{"formula": "Ca3NiTiO6", "sg": "R-3c", "case": "at 300 K", "xc": "r²SCAN+U", "frequency below which heat is carried in 100 nm grains (50%) [cm-1]": 75, "frequency below which heat is carried in 100 nm grains (90%) [cm-1]": 255}